{"compound": "Sr2CaPbTe4", "space_group": "#10", "system": "+1% axial strain in the [001] direction", "method": "MACE-MPA-0 (machine-learned potential)", "remark": "without LO-TO splitting", "maximum zone-center phonon frequency (no LO-TO splitting) [cm-1]": 162}
{"compound": "Cu2CdSnSeTe3", "space_group": "#8", "method": "r2SCAN", "remark": "without LO-TO splitting", "maximum zone-center phonon frequency (no LO-TO splitting) [cm-1]": 203}